{"compound": "Pt3Zn", "space_group": "P-6m2", "method": "DFT-HSE06", "calculated band-gap energy [eV]": 0.00}
{"compound": "LuScTe2BrCl", "space_group": "Pmm2", "method": "r2SCAN+D3(BJ)", "calculated band-gap energy [eV]": 0.81}
{"compound": "Ge3SeS5", "space_group": "P3m1", "method": "HSE06+D3(BJ)", "calculated band-gap energy [eV]": 0.64}
{"compound": "RbLiZrF6", "space_group": "P312", "system": "on the lattice of RbLiTiF6", "method": "evGW@r2SCAN", "calculated band-gap energy [eV]": 12.58}
{"compound": "SrMgSi", "space_group": "F-43m", "method": "revTPSS", "calculated band-gap energy [eV]": 0.81}
{"compound": "InAl2NAs2", "space_group": "I-4m2", "system": "+3% biaxial strain in the (001) plane", "method": "DFT-HSE06", "calculated band-gap energy [eV]": 0.72}
{"compound": "BaCaCdSe3", "space_group": "Cmcm", "system": "on the lattice of BaCaCdS3", "method": "DFT-HSE06", "calculated band-gap energy [eV]": 2.70}
{"compound": "Sn2PtS3Se3", "space_group": "P3m1", "system": "at 2 GPa", "method": "optB88-vdW", "calculated band-gap energy [eV]": 0.00}